First-principles data

1. clean (2 × 1) Si(001) surface, band of the symmetric Si-H stretch of SiH2 bonded to Si (one mode per cell) at the reacting site after the step Si2H6(g) → Si2H5* + H* (at the two atoms of one dimer (bare Si and bare Ge)), in-plane cell area of 2.4 nm²: DFT-PBEsol (remark: not checked against measurements; the product may have lower forms) IR intensity per cell with the field normal to the surface 0.2 km/mol
2. amorphous SiO2 with a surface OH density of 4.1 nm⁻², band of the rock of CH3 bonded to N (mixed with the bend of OH bonded to Si; the 2nd highest in wavenumber of 4 such; one mode per cell) at the reacting site after the step O-H* + O-Hf(C5H5)(NMe2)2* → (O)2Hf(C5H5)(NMe2)* + HNMe2 (earlier: HfCp(NMe2)3 binds at O-H and loses NMe2 as HNMe2), in-plane cell area of 1.5 nm²: DFT-PBEsol (remark: not checked against measurements; one small patch, and a learned potential made the glass; the product may have lower forms; rough, from few k-points) IIR per cell (in-plane, x + y) 9.7 km/mol